DFT results

We ran r²SCAN on the (010) face of In-Ga-Bi compound In6Ga2Bi (space group C2/m, no. 12) (slab thickness = 9.4 Å) and found that its work function is 4.06 eV.